First-principles data

Formula & Space group & Method & Result \\
\hline
Al$_{2}$PdY$_{6}$ & P4$_{2}$/mnm, #136 & r2SCAN & volume-specific absorption cross-section σ$_{abs}$/V of a small sphere in H₂O (400–700 nm) 23 μm²/μm³; volume-specific absorption cross-section σ$_{abs}$/V of a small sphere in H₂O (700–1350 nm) 5.8 μm²/μm³ \\
Ca$_{2}$MnO$_{6}$Pa & P2$_{1}$/c, #14 & r2SCAN+U & average manganese spin moment with its induced spin polarisation included 4 μ_B \\
Cu$_{3}$NbS$_{2}$Te$_{2}$ & Cmm2, #35 & r2SCAN & sulfur electric field gradient (V$_{zz}$) -4.80 ×10²¹ V/m²; EFG asymmetry (S) 0.08; S quadrupolar coupling magnitude 8.06 MHz; max. NQR freq. (S) 4.03 MHz \\
TlInPaCl6 & P-31c & HSE06 & calculated minimum direct energy gap 3.38 eV \\
CuNiSnO4 & Imma & r2SCAN+U & magnetic moment 0.0 μB/atom \\
elpasolite Cs$_{2}$F$_{6}$KYb & - & r2SCAN & μ_0M_s 0.057 T \\
C$_{21}$H$_{21}$NO & P1, #1 & HSE06 & calculated energy gap 3.5 eV \\
AuLa$_{2}$Pd & Pmc2$_{1}$, #26 & r2SCAN & intraband plasma frequency 2.84 eV; square root of the mean-square Fermi velocity 3.14 ×10⁵ m/s; ρ$_{0λ}$ product 21.2 ×10⁻¹⁶ Ω m²; minimum plasma frequency 2.58 eV; maximum Drude plasma frequency 2.97 eV; resistivity × MFP along the best axis 20.3 ×10⁻¹⁶ Ω m² \\
K2CuMgCl5 & Cmc21 & r2SCAN+rVV10 & electron mass parallel to the a-axis 0.36 m_0; electron mass parallel to the c-axis 0.44 m_0; electron effective mass along b 0.49 m_0 \\
In$_{3}$LaPt$_{3}$ & P6$_{3}$/m, #176 & r2SCAN & occupation n_5d per La atom 1.9; occupied La 5d band centre relative to E$_{F}$ -3.50 eV; occupation n_4f per La atom 0.2; occupied La 4f band centre relative to E$_{F}$ -2.48 eV; occupation n_5d per Pt atom 9.0; occupied Pt 5d band centre relative to E$_{F}$ -3.44 eV \\
ordered LaZn$_{2}$Ga$_{0.5}$Al$_{1.5}$ & P$\bar{4}$m2, #115 & r2SCAN & volume 20 Å3/atom \\
F$_{6}$FeFrNi & Imma, #74 & r2SCAN+U & Curie-Weiss temperature θ$_{CW}$ -232 K \\
PtSZr$_{3}$ & Cmcm, #63 & r2SCAN & density of states at the Fermi level 0.73 per eV per atom \\
CoYZn$_{4}$ & Pmma, #51 & r2SCAN & yttrium electric field gradient (V$_{zz}$) 3.53 ×10²¹ V/m²; EFG asymmetry (Y) 0.46; cobalt electric field gradient (V$_{zz}$) -2.07 ×10²¹ V/m²; EFG asymmetry (Co) 0.95; Co quadrupolar coupling magnitude 21.0 MHz; max. NQR freq. (Co) 4.06 MHz \\
LaPSeSr & R3m, #160 & r2SCAN + SOC & r2SCAN E$_{g}$ w/ SOC 1.25 eV \\
CdF$_{6}$Li$_{3}$ & R3, #146 & r2SCAN & shortest Li–F distance 1.92 Å; shortest Cd–F distance 2.12 Å \\